DFT results

formula & system & theory & remark & result \\
\hline
bare GaN(10-10) & N atom (in C6H16NSi; bonded to 2 C and Si, and to Ga of the surface) of reacted SiH3(NiPr2) (split into C6H16NSi (on Ga and N) and H (on Ga)), coverage 1.01 per nm² & r2SCAN on r2SCAN+rVV10 geometries & other products may be lower & ground-state Bader charge of N -1.42 e; net Bader charge of the core-ionized nitrogen atom, core-hole charge included -1.28 e; increase in the adsorbate's Bader electron population with the core hole (an overestimate of the charge transfer) 0.26 \\
clean AlN(10$\bar{1}$0) & surface N atom (bonded to 3 Al, and to Si of the adsorbate; 0.1 Å above the adsorbate-free surface's top heavy atom) beside reacted SiH3(NiPr2) (split into C6H16NSi (on Al and N) and H (on Al)), surface coverage 1.08 nm⁻² & r2SCAN on r2SCAN+rVV10 geometries & other products may be lower & ground-state Bader charge of N -2.38 e; net Bader charge of the core-ionized nitrogen atom, core-hole charge included -1.78 e \\